DFT results

formula  system  functional  remark  Al 2p3/2 binding energy (referenced to the vacuum level of the adsorbate-free surface, calibrated to one measured line) [eV]
bare amorphous Al₂O₃ substrate  surface Al atom (bonded to 3 O, and to Br of the adsorbate; 0.1 Å below the adsorbate-free surface's top heavy atom) beside reacted HBr (split into Br (on Al) and H (on O)), coverage 0.90 per nm²  r²SCAN ΔSCF on r²SCAN+rVV10 geometries  its lab check passed, but had no case like this; one small patch, and a learned potential made the glass; its calibration, in a metal, may not carry over; other products may be lower  79.91